{"compound": "P4/nmm PrSF(001) deposited on Fm-3m calcium sulfide (100)", "method": "r2SCAN+rVV10", "work of separation [J/m^2]": 1.19, "shortest distance across the interface [Å]": 2.68, "interface dipole potential [eV]": 1.56}
{"compound": "Pm-3m TiRu(100) on P-4m2 AlInAs2(100) [zincblende (110)], fit 3", "method": "r2SCAN+rVV10", "remark": "this method failed a lab check: work of separation", "work of separation [J/m^2]": 3.11}
{"compound": "amorphous Nd0.6Al0.4O1.5 on GaN", "method": "r2SCAN with hybrid band edges", "remark": "a learned potential made the glass; this method failed a lab check: barrier for electrons; 4f levels left out", "electron barrier height [eV]": 1.80}
{"compound": "I4/mmm TiGa3(001) deposited on I4/mmm titanium hydride (101)", "method": "r2SCAN+rVV10", "work of separation [J/m^2]": 2.60, "shortest distance across the interface [Å]": 1.86, "work function difference (TiGa3 minus TiH2) [eV]": 0.206}
{"compound": "I4_1/amd tin(101) deposited on P2_1/m Ta2Se3(10-1), fit 2", "method": "r2SCAN+rVV10", "work of separation [J/m^2]": 0.588, "shortest distance across the interface [Å]": 2.88, "work function difference (Sn minus Ta2Se3) [eV]": -0.177}
{"compound": "F-43m gallium arsenide (110) deposited on I4/mmm K2HgO2(001)", "method": "r2SCAN+rVV10", "work of separation [J/m^2]": 0.179, "shortest distance across the interface [Å]": 3.43, "interface dipole potential [eV]": 0.842}
{"compound": "Pm-3m NbIr3(100) deposited on I4/mmm diplatinum silicide (100), fit 2", "method": "r2SCAN+rVV10", "work of separation [J/m^2]": 4.49, "shortest distance across the interface [Å]": 2.36, "work function difference (NbIr3 minus Pt2Si) [eV]": -0.303}
{"compound": "R-3m Ba3Nb2O8(0001) deposited on Pnma strontium carbonate (001)", "method": "r2SCAN+rVV10", "work of separation [J/m^2]": 1.08, "shortest distance across the interface [Å]": 2.41, "interface dipole potential [eV]": -0.380}
{"compound": "1L MoSSe (Se side down) in contact with tungsten disilicide (110)", "method": "r2SCAN+rVV10 with HSE06 band edges", "remark": "this method failed a lab check: a barrier's change between two contacts, against spectra", "n-type barrier height [eV]": 0.699, "p-type barrier height [eV]": 1.25}
{"compound": "Pm-3m VIr3(110) deposited on Pa-3 zinc diselenide (110)", "method": "r2SCAN+rVV10", "remark": "this method failed a lab check: work of separation", "work of separation [J/m^2]": 2.94}
{"compound": "Fm-3m palladium(110) deposited on Pm-3m lanthanum aluminate (110)", "method": "r2SCAN+rVV10", "remark": "this method failed a lab check: work of separation", "work of separation [J/m^2]": 1.58}
{"compound": "F-43m ZrCoBi(110) on a Pn-3m cuprous oxide (110) substrate", "method": "r2SCAN+rVV10 with HSE06 band edges", "valence band offset (ZrCoBi relative to Cu2O) [eV]": 1.08, "conduction band offset (ZrCoBi relative to Cu2O) [eV]": 0.422}
{"compound": "Rh(111) on Sc2O3(110) (bixbyite structure)", "method": "r2SCAN+rVV10 with HSE06 band edges", "n-type barrier height [eV]": 2.51}
{"compound": "Fm-3m gold(111)/P-3m1 thulium oxysulfide (0001) contact", "method": "r2SCAN+rVV10 with HSE06 band edges", "remark": "this method failed a lab check: a barrier's change between two metals on one substrate; 4f levels left out", "n-type barrier height [eV]": 2.83, "p-type barrier height [eV]": 1.31}
{"compound": "R-3 Mo3Te4(11-20) deposited on I-42m Cu2CdSiTe4(103)", "method": "r2SCAN+rVV10", "shortest distance across the interface [Å]": 2.51, "interface dipole potential [eV]": 0.563}
{"compound": "BaNb on top of zirconia", "method": "r2SCAN", "remark": "a learned potential made the glass", "Φ_m,vac (separated metal slab) [eV]": 2.36, "rigid work of separation [J/m^2]": 2.45}
{"compound": "ZnMoO4", "space_group": "P-1", "method": "r2SCAN", "magnetic moment [μB/atom]": 0.00}
{"compound": "tungsten(110) deposited on strontium oxide (001)", "method": "r2SCAN+rVV10", "film–substrate separation [Å]": 2.38}
{"compound": "R-3m copper aluminum oxide (01-12) deposited on Fd-3m germanium(110), fit 2", "method": "r2SCAN+rVV10", "work of separation [J/m^2]": 0.658, "shortest distance across the interface [Å]": 2.08, "interface dipole potential [eV]": -0.518}
{"compound": "P-62m palladium silicide (0001) deposited on Pm-3m lanthanum tristannide (111)", "method": "r2SCAN+rVV10", "work of separation [J/m^2]": 2.17, "shortest distance across the interface [Å]": 2.63, "work function difference (Pd2Si minus LaSn3) [eV]": 1.01}
{"compound": "Fm-3m silver(100)/I4/mmm Sr3Ti2O7(001) contact", "method": "r2SCAN+rVV10 with HSE06 band edges", "remark": "this method failed a lab check: a barrier's change between two metals on one substrate", "n-type barrier height [eV]": 1.15, "p-type barrier height [eV]": 2.31}
{"compound": "Pnma platinum silicide (011) deposited on Cmcm BaPd(010)", "method": "r2SCAN+rVV10", "work of separation [J/m^2]": 1.85, "shortest distance across the interface [Å]": 2.33, "work function difference (PtSi minus BaPd) [eV]": 2.87}
{"compound": "P4_2/mnm zinc fluoride (110) on a F-43m indium antimonide (110) substrate", "method": "r2SCAN+rVV10 with HSE06 band edges", "valence band offset (ZnF2 relative to InSb) [eV]": -4.78, "conduction band offset (ZnF2 relative to InSb) [eV]": 1.28}
{"compound": "P6/mmm yttrium disilicide (10-10) deposited on Pnnm calcium chloride (100)", "method": "r2SCAN+rVV10", "remark": "this method failed a lab check: work of separation", "work of separation [J/m^2]": 0.343}